formula	case	method	remark	Hf 4f7/2 BE (vs. E_vac of the adsorbate-free surface, one-point calibration to experiment) [eV]
clean amorphous HfO₂ surface	surface Hf atom (bonded to 5 O, and to S of the adsorbate; 1.7 Å below the adsorbate-free surface's top heavy atom) beside reacted H2S (split into SH (on Hf) and H (on O)), coverage = 0.84/nm2	PBEsol ΔSCF on r2SCAN+rVV10 geometries	its lab check passed, but had no case like this; one small patch, and a learned potential made the glass; its calibration, in a metal, may not carry over; other products may be lower; less sure for a transition metal in a compound	21.45